First-principles data

Crystal, Symmetry, Case, Method, Remark, Result
"SiH3N(CH3)2 on CO-covered, Si-terminated NiSi2(111) (CO coverage 7.8 nm⁻²)", -, 1.15 nm² surface supercell, rev-vdW-DF2, the surface itself rearranges; an adsorbed state may be short-lived; the layer has a lower arrangement that the search missed; the layer is metastable, net QTAIM charge on the adsorbate 0.18 e; work function shift upon adsorption -0.38 eV; largest harmonic frequency of the adsorbed species 3035 cm^-1
interstitial F diffusion along the (131) twin boundary in C54-type TiSi2, -, conventional cell with a the shortest and c the longest edge, DFT (PBEsol), not checked against measurements; some host atoms leave their sites in the lowest form, defect segregation energy with respect to bulk TiSi2 (negative = bound) -1.04 eV
Si–O bond cleavage in the titanium silicate cluster model SiF3–OTi(OH)3 by F⁻ in aqueous solution, -, "with 3 extra explicit water molecules and 1 M etchant, via an associative route", LC-ωPBE-D3(BJ)/SMD//B3LYP-D4, "this method missed its lab check; the metal has fewer neighbors than in many solids, so may react far more easily than its film; the metal may hold too few waters; forms with a further bridge, which can be much lower, were left out", activation free energy at 25 °C (largest rise from the reactants or any earlier minimum) 48.3 kJ/mol; base-10 logarithm of the per-bond Eyring rate in s⁻¹ at 25 °C and an etchant concentration of 1 mol L⁻¹ 4.3
near-interfacial H_i defect in the SiO2-on-4H-SiC(1-100) structure, -, "distance to interface 2 = 5.6 Å, in a-SiO2, CN(O) = 1 at q = +1, CN(O) = 1 at q = -1", HSE06 hybrid DFT, "one site in one model; the H stays a proton, with its electrons on the stack's own atoms; this method missed its lab check", "29Si isotropic hyperfine interaction at the main spin-bearing atom, charge state 0 -1305.1 MHz"
sapphire (Al2O3), -, "pair made of nitrogen at the oxygen position and germanium at the aluminum position (N_O–Ge_Al), charge +1, spin 1/2, about C1 symmetry, nucleus: Al with 5 O at 1.82 to 1.98 Å and 1 N at 2.05 Å, 2.05 Å from the atom with the most spin", HSE06 hybrid DFT, -, net unpaired spin inside the atomic Voronoi polyhedron 0.006 electrons; p-orbital spin population in the atom's PAW sphere 0.001 electrons; d-orbital spin population in the atom's PAW sphere 0.002 electrons
bare monoclinic ZrO2(-111), -, "etch step *OH + *OH → *O + H2O(g) (H2O forming from OH and a neighbouring OH; once the site has reacted with 2 HCl), 1.33 nm² cell", HSE06-D3(BJ)//r²SCAN+rVV10, not checked against measurements; the initial surface may have a lower form, "ΔE‡ 1.65 eV; Ea,rev (from the adsorbed products) 0.67 eV"
zircon-type ZrSiO4, -, "pair made of phosphorus at the silicon position and nitrogen at the oxygen position (P_Si–N_O), charge +1, spin 1/2, about Cs symmetry, nucleus: N with 1 P at 1.63 Å and 2 Zr at 2.26 to 2.33 Å, part of the defect and with the most spin", r²SCAN on HSE06 geometries, in a test radical the isotropic part was over 25% off the all-electron value, a_iso(¹⁴N) 48.9 MHz; ¹⁴N dipolar HFCC A_dip (A∥ = A_iso + 2A_dip) 38.1 MHz
amorphous In-Ga-Zn oxide (In:Ga:Zn = 3:2:1), -, "O atom (bonded to 2 In, 1 Ga and 1 Zn; 3.63 Å from the defect) at an O vacancy (charge 0; the missing O was bonded to 1 In, 2 Ga and 1 Zn; nearest metals Ga at 1.8 Å, In at 1.8 Å, Zn at 2.5 Å, Ga at 2.5 Å and Ga at 3.5 Å)", r2SCAN meta-GGA, "such values missed their lab check; a learned potential made the glass; the sign means little, as η is near 1", nuclear quadrupole coupling constant C_Q of ¹⁷O 2.36 MHz; quadrupole asymmetry parameter η 0.98
reaction SiBr3Cl* → SiBr3* + Cl* on Si-terminated ZrSi2(021) (axes c < a < b), -, -, harmonic transition-state theory on r²SCAN+rVV10//rev-vdW-DF2, the same calculation in rev-vdW-DF2 missed its lab check on barriers; DFT didn't follow the whole path, log10 of the rate constant of the forward reaction in s⁻¹ at 200 °C 9.5; log10 of the rate constant of the forward reaction in s⁻¹ at 300 °C 10.0; log10 of the rate constant of the forward reaction in s⁻¹ at 400 °C 10.4; log10 of the reverse reaction rate per site in s⁻¹ at unit coverages and 300 °C -6.2; base-10 logarithm of the reactive sticking coefficient at 300 °C -3.0
extra O atom at an interstitial site near the amorphous Al2O3/amorphous InGa3Zn2O8 interface, -, "0.2 Å deep in the amorphous InGa3Zn2O8 measured from interface #1, number of bonds: 1 to O for charge +2 e, 2 to Ga and 2 to Zn for charge -2 e", r2SCAN meta-GGA, one site in one model; shallow levels aren't counted; includes a wider rearrangement of the stack; its depth differs with its charge, "q(EF = E_VBM), a-InGa3Zn2O8 2 e; q(EF = E_CBM), a-InGa3Zn2O8 -2 e"
an extra B atom in amorphous Ta2N, -, "mean over cells, no tunneling", RPBE + harmonic transition-state theory on rescaled r²SCAN geometries and vibrations, "not checked against measurements; a most stable site has a host atom moved to another place, and a lower one may have been missed; an unconverged hop may be higher; a site's energy may be too low, if the glass itself settled; for H in metallic glasses such barriers are mostly above the measured ones; a learned potential made the glass; may be off by several orders of magnitude", common logarithm of the diffusion coefficient D (m² s⁻¹) at 25 °C -58.7; common logarithm of the diffusion coefficient D (m² s⁻¹) at 100 °C -48.2; common logarithm of the diffusion coefficient D (m² s⁻¹) at 400 °C -29.6
Os, P63/mmc, "lanthanum diffusion via vacancies, substitutional on the Os site, paired with V_Os", PBEsol on r²SCAN geometries, the same calculation in r2SCAN missed its lab check on differences between solutes; may not be converged with the cell's size, "Ea for diffusion, equilibrium cv 4.99 eV; activation energy of diffusion at a fixed vacancy concentration 1.51 eV"
gaseous Rh(iPr-amd), -, "name: (N,N'-diisopropylacetamidinato)rhodium", binary-encounter-Bethe (BEB) theory on G0W0 levels//ωB97X-D3(BJ), not checked against measurements; a ground state's spin is unsure; spin-contaminated, peak electron-impact total ionization cross section (TICS) 37.8 Å²; electron kinetic energy at the ionisation cross-section peak (E_peak) 71 eV
N vacancy near the SiO2/polar-Al0.25Ga0.75N interfaces, -, "5.9 Å into the Al0.25Ga0.75N from interface 2, the N face, (000-1), of Al0.25Ga0.75N against SiO2, total charge +2, reaction: H in the N vacancy → the vacancy + H on a nearby anion", r²SCAN + transition-state theory with a kT/h prefactor, one path at one site in one model; the products have a lower arrangement; not checked against measurements, "log10 k_−1 (k_−1 in s⁻¹, reverse step, ZPE-corrected) at 125 °C 6.0; log10 k_−1 (k_−1 in s⁻¹, reverse step, ZPE-corrected) at 400 °C 9.0"
amorphous indium zinc oxide with an atomic In:Zn ratio of 1:3, -, "Zn atom (bonded to 4 O; 3.70 Å from the defect) at an O vacancy (charge 0; the missing O was bonded to 1 In and 3 Zn; nearest metals Zn at 1.8 Å, Zn at 1.9 Å, In at 2.2 Å, Zn at 2.8 Å and Zn at 3.4 Å)", r2SCAN meta-GGA, such values missed their lab check; a learned potential made the glass, electric quadrupole interaction constant C_Q(⁶⁷Zn) 22.4 MHz; quadrupole asymmetry parameter η 0.41
bare wurtzite ZnO(10-10), -, "ordered monolayer of the carboxylic acid C11H5F17O2 (R-COOH → RCOO* + H*, R = 1H,1H,2H,2H-perfluorodecyl, H* on a surface anion), 2.39 molecules/nm², 2 per cell", optB88-vdW on rev-vdW-DF2 geometries, not checked against measurements, energy change per molecule on reaction of the gas with the uncoated surface (negative if energy is released) -3.62 eV
amorphous indium gallium oxide with an atomic In:Ga ratio of 1:1, -, "O atom (bonded to 3 In and 1 Ga; to 2 In and 1 Ga without the defect; 2.12 Å from the defect) at an O vacancy (charge +2; the missing O was bonded to 4 In; nearest metals In at 2.1 Å, In at 2.2 Å, In at 2.2 Å, In at 2.2 Å and Ga at 3.4 Å)", r2SCAN meta-GGA, "not checked against measurements; a learned potential made the glass; without the cell's charged background, about 0.2 eV higher per unit of positive charge; with the core hole its sign may differ", initial-state contribution to the O 1s binding energy shift from the average over O atoms in the defect-free film 0.02 eV; change in the atom's initial-state O 1s binding energy on introducing the defect 0.86 eV
zinc-blende InP, F-43m, "O on P's site next to a vacancy of In, charge -1, spin 1/2, about Cs symmetry, nucleus: In with 4 P at 2.54 to 2.58 Å, 2.55 Å from the atom with the most spin, mean of 2 alike", HSE06 hybrid DFT, the isotropic part lacks core polarization, smallest-magnitude principal component of the indium-115 hyperfine interaction -92.0 MHz; intermediate-magnitude principal value of the ¹¹⁵In hyperfine tensor -97.6 MHz; ¹¹⁵In hyperfine A-tensor eigenvalue with the largest absolute value -103 MHz
Ti3SiC2, P63/mmc, "vanadium diffusion via vacancies, substitutional on the Si site, paired with V_Si", RPBE on r²SCAN geometries, -, V magnetic moment at the saddle point 1.28 μ_B
amorphous In-Ga-Zn-O (In:Ga:Zn = 1:1:2), -, "O atom (bonded to 3 In and 1 Zn; 3.77 Å from the defect) at interstitial H (charge -1; as a hydroxyl; nearest metals Zn at 2.5 Å, Zn at 2.6 Å, Zn at 2.6 Å, Zn at 2.6 Å and In at 2.7 Å)", r2SCAN meta-GGA, "such values missed their lab check; a learned potential made the glass; it may ionize in a larger cell; metals trap two of the electrons, and in HSE06 such forms are almost never as stable as charge +1; includes a lasting rearrangement of the glass", nuclear quadrupole coupling constant C_Q of ¹⁷O 1.83 MHz; quadrupole asymmetry parameter η 0.49
amorphous Ga-Zn oxide (Ga:Zn = 1:5), -, "Zn atom (bonded to 4 O; 3.77 Å from the defect) at an O vacancy holding two H (charge 0; as two H on metals; the missing O was bonded to 4 Zn; nearest metals Zn at 1.6 Å, Zn at 2.1 Å, Zn at 2.1 Å, Zn at 2.7 Å and Zn at 3.5 Å)", r2SCAN meta-GGA, "such values missed their lab check; a learned potential made the glass; includes a lasting rearrangement of the glass; the sign means little, as η is near 1", electric quadrupole interaction constant C_Q(⁶⁷Zn) -17.8 MHz; quadrupole asymmetry parameter η 1
4H-SiC, -, "pair made of aluminum at the silicon position and aluminum at the silicon position (Al_Si–Al_Si), 4H polytype, charge 0, spin 1, on the quasi-cubic site of Si and the quasi-cubic site of Si, about Cs symmetry, nucleus: C with 3 Si at 1.86 Å and 1 Al at 1.97 Å, 3.26 Å from the atom with the most spin, mean of 2 alike", DD-PBE0 on HSE06 geometries, the ground state is unsure; probably depends on the cell's size, A_iso(¹³C) 1.95 MHz; dipolar ¹³C hyperfine coupling constant T (A∥ = a_iso + 2T) 2.90 MHz; net unpaired spin inside the atomic Voronoi polyhedron 0.077 electrons
gas-phase conversion of Ta(CH3O)3(OH)2 to Ta(CH3O)2(OH)3 via protonolysis by H2O with release of CH3OH, -, -, CCSD(T)//ωB97X-D3(BJ), the same calculation in ωB97M-V missed its lab check on transition metals' reaction enthalpies, enthalpy of reaction at 298 K 12.7 kJ/mol
"NbOI2-type monolayer of NbOFCl (F above, Cl below)", -, "in a form with the cell's two metals shifted opposite ways, on the polar form's lattice", DFT (PBEsol), not checked against measurements, ΔE relative to the polar phase 0.95 meV per 8-atom cell